wurtzite AlN with Y on 25% of the cation sites, stress-free, one quasi-random Al36Y12N48 cell / r2SCAN+rVV10 / average Born dynamical charge of Al transverse to the c axis: 2.60 e / Z*33(Al), mean, with axis 3 along c: 2.70 e / average Born dynamical charge of Y transverse to the c axis: 3.20 e / Z*33(Y), mean, with axis 3 along c: 3.39 e / average Born dynamical charge of N transverse to the c axis: -2.75 e / Z*33(N), mean, with axis 3 along c: -2.87 e
wurtzite AlN doped with 16.7% Lu on the cation sites, fully relaxed, single Al40Lu8N48 SQS / r2SCAN+rVV10 / average Born dynamical charge of Al transverse to the c axis: 2.58 e / Z*33(Al), mean, with axis 3 along c: 2.71 e / average Born dynamical charge of Lu transverse to the c axis: 2.84 e / Z*33(Lu), mean, with axis 3 along c: 3.16 e / average Born dynamical charge of N transverse to the c axis: -2.63 e / Z*33(N), mean, with axis 3 along c: -2.79 e
Hf0.5Zr0.5O2 in the polar orthorhombic Pca2_1 structure with Al replacing 12.5% and Si replacing 6.25% of the cations, charge-balanced by vacancies on 3.12% of the O sites, fully relaxed, single Hf13Zr13Al4Si2O62 SQS / r2SCAN+rVV10 (remark: the polar phase is strongly distorted) / mean BEC of Al: 3.41 e / mean BEC of Hf: 5.10 e / mean BEC of Zr: 5.22 e / mean BEC of Si: 3.85 e / mean BEC of O: -2.51 e
wurtzite AlN doped with 33.3% Lu on the cation sites, (0001) film, εxx = εyy = -1%, single SQS cell (Al32Lu16N48) / r2SCAN+rVV10 / average Born dynamical charge of Al transverse to the c axis: 2.62 e / Z*33(Al), mean, with axis 3 along c: 2.74 e / average Born dynamical charge of Lu transverse to the c axis: 2.86 e / Z*33(Lu), mean, with axis 3 along c: 3.09 e / average Born dynamical charge of N transverse to the c axis: -2.70 e / Z*33(N), mean, with axis 3 along c: -2.85 e
wurtzite Ga0.75Sc0.25N with Al on 50% of the cation sites, stress-free, one quasi-random Al24Sc12Ga12N48 cell / r2SCAN+rVV10 / average Born dynamical charge of Al transverse to the c axis: 2.63 e / Z*33(Al), mean, with axis 3 along c: 2.75 e / average Born dynamical charge of Ga transverse to the c axis: 2.63 e / Z*33(Ga), mean, with axis 3 along c: 2.74 e / average Born dynamical charge of Sc transverse to the c axis: 2.99 e / Z*33(Sc), mean, with axis 3 along c: 3.28 e
Al- and Nb-codoped o-HfO2 (Pca2₁), Al at 6.25% and Nb at 6.25% of the cation sublattice, (001) film, εxx = εyy = 0%, single SQS cell (Hf28Al2Nb2O64) / r2SCAN+rVV10 / mean BEC of Al: 3.43 e / mean BEC of Hf: 5.21 e / mean BEC of Nb: 6.09 e / mean BEC of O: -2.57 e
wurtzite Al0.67Sc0.33N with Ca on 12.5% of the cation sites and compensating vacancies on 4.17% of the N sites, fully relaxed, single Al26Sc16Ca6N46 SQS / r2SCAN+rVV10 / average Born dynamical charge of Al transverse to the c axis: 2.60 e / Z*33(Al), mean, with axis 3 along c: 2.71 e / average Born dynamical charge of Sc transverse to the c axis: 2.96 e / Z*33(Sc), mean, with axis 3 along c: 3.28 e / average Born dynamical charge of Ca transverse to the c axis: 2.25 e / Z*33(Ca), mean, with axis 3 along c: 2.40 e
Al-doped tetragonal (P42/nmc) Hf0.5Zr0.5O2 with Al on 6.25% of cation sites and compensating vacancies on 1.56% of O sites, +1% biaxial strain relative to the polar phase's (111) plane, lowest-energy orientation for this phase, one Hf15Zr15Al2O63 SQS cell / r2SCAN+rVV10 (remark: the tetragonal cell is distorted, and is tetragonal only on average) / mean BEC of Al: 3.21 e / mean BEC of Hf: 5.18 e / mean BEC of Zr: 5.34 e / mean BEC of O: -2.61 e